Computed values

formula; space group; system; functional; remark; mean electron mass [electron masses]
triclinic C10H12N2Te4; P-1; -; rVV10; doubtful; 2.45
C14H12N2O4; P-1; -; HSE06+D3; doubtful: the cell may not be fully relaxed; 2.58
rhombohedral MnB2SiO6; R-3; -; PBEsol; -; 2.82
monoclinic C20H12F2N4O4; C2/c; +1% biaxial strain in the (100) plane; LDA; doubtful; 8.52
monoclinic Cd4HfGeO8; C2/m; -; HLE16; -; 0.34
monoclinic ordered PbSn3Se3.5S0.5; Cm; -2% biaxial strain in the (010) plane; rev-vdW-DF2; doubtful; 0.19
monoclinic PS3F; Pc; -; r2SCAN+D3(BJ); -; 1.59
Co2ClI5; Amm2; -; LDA; doubtful: the gap is so narrow that the bands may be inverted; 0.65
rhombohedral B3Al5As3P5; R3m; -; r2SCAN; -; 0.25
orthorhombic Sr3SnTe4; Pmm2; -; HLE17; -; 0.39
beta-lead monoxide; Pbcm; at 3 GPa; v2-sregTM; -; 0.28
Cd2MoWO8; I-4; -; r2SCAN; -; 0.93
tetragonal Hf2ZrNi4Sb4; I-42m; -; r2SCAN; doubtful: the k-points may have missed a band edge, or a crossing of bands; 1.16
rhombohedral CaAl2ZrO6; R3; -; GAM; -; 2.36
rhombohedral CsCoS2; R3m; on the lattice of CsIrS2; r2SCAN; -; 0.67
monoclinic strontium dioxide; C2/c; +2.25% shear strain between [010] and [001]; r2SCAN; doubtful: the differences between the cells may be largely numerical noise or rounding; 1.05